Calculated properties

non-crystalline Hf-Al-Zr-Ti-O (cation ratio Hf:Al:Zr:Ti = 60:19:16:5) was studied in r2SCAN+rVV10 (remark: a learned potential made the glass; this method failed its lab check; its conductivities tend to be low), where its Allen-Feldman thermal conductivity (600 K) equals 1.03 W/(m K).
Within r2SCAN+rVV10, non-crystalline Ga-In-Sn-Zn-O (cation ratio Ga:In:Sn:Zn = 32:24:24:20) (remark: a learned potential made the glass; this method failed its lab check; its conductivities tend to be low) is found to have a Allen-Feldman thermal conductivity (100 K) of 0.448 W/(m K), a Allen-Feldman thermal conductivity (150 K) of 0.588 W/(m K), a Allen-Feldman thermal conductivity (200 K) of 0.684 W/(m K), a Allen-Feldman thermal conductivity (250 K) of 0.750 W/(m K), a Allen-Feldman thermal conductivity (400 K) of 0.852 W/(m K) and a Allen-Feldman thermal conductivity (500 K) of 0.883 W/(m K).
Within r2SCAN+rVV10, amorphous Si75Al25 oxide (remark: a learned potential made the glass; this method failed its lab check; its conductivities tend to be low) is found to have a Allen-Feldman thermal conductivity (600 K) of 1.12 W/(m K).
non-crystalline copper-arsenic-tellurium-selenium (30 at.% Cu, 10 at.% As, 54 at.% Te and 6 at.% Se) was studied in r2SCAN+rVV10 (remark: a learned potential made the glass; this method failed its lab check; its conductivities tend to be low), where its Allen-Feldman thermal conductivity (600 K) equals 0.198 W/(m K).
Within r2SCAN+rVV10, non-crystalline Sn-Ga-Zn-O (cation ratio Sn:Ga:Zn = 71:16:13) (remark: a learned potential made the glass; this method failed its lab check; its conductivities tend to be low) is found to have a Allen-Feldman thermal conductivity (600 K) of 0.920 W/(m K).
amorphous Al50Si50 oxynitride with 35% N was studied in r2SCAN+rVV10 (remark: a learned potential made the glass; this method failed its lab check; its conductivities tend to be low), where its Allen-Feldman thermal conductivity (600 K) equals 1.56 W/(m K).
Within r2SCAN+rVV10, Si0.54C0.46 glass (mass density 2.253 g cm⁻³) (remark: a learned potential made the glass; this method failed its lab check; its conductivities tend to be low) is found to have a Allen-Feldman thermal conductivity (100 K) of 0.392 W/(m K), a Allen-Feldman thermal conductivity (150 K) of 0.600 W/(m K), a Allen-Feldman thermal conductivity (200 K) of 0.740 W/(m K), a Allen-Feldman thermal conductivity (250 K) of 0.833 W/(m K), a Allen-Feldman thermal conductivity (400 K) of 0.972 W/(m K) and a Allen-Feldman thermal conductivity (500 K) of 1.01 W/(m K).
Within r2SCAN+rVV10, non-crystalline germanium-arsenic-selenium (28 at.% Ge, 41 at.% As and 31 at.% Se) (remark: a learned potential made the glass; this method failed its lab check; its conductivities tend to be low) is found to have a Allen-Feldman thermal conductivity (100 K) of 0.160 W/(m K), a Allen-Feldman thermal conductivity (150 K) of 0.172 W/(m K), a Allen-Feldman thermal conductivity (200 K) of 0.177 W/(m K), a Allen-Feldman thermal conductivity (250 K) of 0.179 W/(m K), a Allen-Feldman thermal conductivity (400 K) of 0.182 W/(m K) and a Allen-Feldman thermal conductivity (500 K) of 0.183 W/(m K).
non-crystalline Si-doped Ta2O5 (23 cation % Si) was studied in r2SCAN+rVV10 (remark: a learned potential made the glass; this method failed its lab check; its conductivities tend to be low), where its Allen-Feldman thermal conductivity (100 K) equals 0.332 W/(m K), its Allen-Feldman thermal conductivity (150 K) equals 0.441 W/(m K), its Allen-Feldman thermal conductivity (200 K) equals 0.520 W/(m K), its Allen-Feldman thermal conductivity (250 K) equals 0.579 W/(m K), its Allen-Feldman thermal conductivity (400 K) equals 0.689 W/(m K) and its Allen-Feldman thermal conductivity (500 K) equals 0.728 W/(m K).
non-crystalline Hf-Zr-Y-O (cation ratio Hf:Zr:Y = 50:29:21) was studied in r2SCAN+rVV10 (remark: a learned potential made the glass; this method failed its lab check; its conductivities tend to be low), where its Allen-Feldman thermal conductivity (100 K) equals 0.430 W/(m K), its Allen-Feldman thermal conductivity (150 K) equals 0.600 W/(m K), its Allen-Feldman thermal conductivity (200 K) equals 0.724 W/(m K), its Allen-Feldman thermal conductivity (250 K) equals 0.812 W/(m K), its Allen-Feldman thermal conductivity (400 K) equals 0.950 W/(m K) and its Allen-Feldman thermal conductivity (500 K) equals 0.992 W/(m K).
Within r2SCAN+rVV10, non-crystalline Si-Al-B-O (cation ratio Si:Al:B = 60:27:13) (remark: a learned potential made the glass; this method failed its lab check; its conductivities tend to be low) is found to have a Allen-Feldman thermal conductivity (100 K) of 0.438 W/(m K), a Allen-Feldman thermal conductivity (150 K) of 0.613 W/(m K), a Allen-Feldman thermal conductivity (200 K) of 0.736 W/(m K), a Allen-Feldman thermal conductivity (250 K) of 0.825 W/(m K), a Allen-Feldman thermal conductivity (400 K) of 0.985 W/(m K) and a Allen-Feldman thermal conductivity (500 K) of 1.04 W/(m K).
Within r2SCAN+rVV10, non-crystalline (Hf0.7Te0.3)O2 (remark: a learned potential made the glass; this method failed its lab check; its conductivities tend to be low) is found to have a Allen-Feldman thermal conductivity (600 K) of 0.821 W/(m K).